DFT results

crystal & space group & system & theory & remark & mean electron mass [m_e] \\
\hline
HfGe2SiO8 & Cmmm & - & DFT (PBEsol) & - & 0.33 \\
α-ZrNI & Pmmn & - & vdW-DF2 & - & 0.48 \\
ordered Ba0.5Sr0.5Zr0.5Ti0.5O3 & Pmm2 & uniaxial strain ε = +1.5% along [001] & DFT (PBE) & - & 0.68 \\
ordered Li0.5Na0.5TaO3 & R3 & - & WC & doubtful & 0.84 \\
Sc2O3 & Pbcn & fixed Y2O3 cell & DFT (PBE) & - & 1.86 \\
Li8GeO6 & R-3 & - & DFT (PBEsol) & - & 0.65 \\
ordered PbHf0.5Ti0.5O3 & P4mm & - & DFT (PBE) & doubtful & 0.87 \\
Mg4HfTiS8 & P2221 & - & MS2 & - & 1.20 \\
ordered AlP0.75As0.25 & Amm2 & - & RPBE+D3 & - & 0.31 \\
ordered Mg0.25Cd0.25Zn0.5S & Amm2 & (010) biaxial strain, ε = +1.2% & DFT (PBEsol) & - & 0.17 \\
ZnSnO2 & P4mm & at 2 GPa & r²SCAN+rVV10 & - & 0.46 \\
MgVAsO6 & Cm & - & r2SCAN meta-GGA & doubtful & 2.96 \\